DFT results

Compound; Space group; Method; Net magnetic moment [μB per atom]
LaY5Al3; P-62m; r2SCAN; 0.21
Ti4ZnBi2; I4/mcm; r2SCAN; 0.70
ordered ScTiSb0.5As0.5; I4mm; r2SCAN; 0.00
BaSr4Pd; C2/m; r2SCAN; 0.03
RbTeCl6; R-3m; r2SCAN+rVV10; 0.00
LiMnIrO6; C2; r2SCAN; 0.00
Ag5CuF8; Cm; r2SCAN+U; 0.00
Rb4CdNp3O12; Im-3m; r2SCAN+U; 0.00
Mn2Ir; Cmcm; r2SCAN; 0.00
Y2MnF8; C2/m; r2SCAN+U; 0.00
NiPd6Cu2; Fmmm; r2SCAN; 0.23
Ti4CoNi; F-43m; r2SCAN; 0.11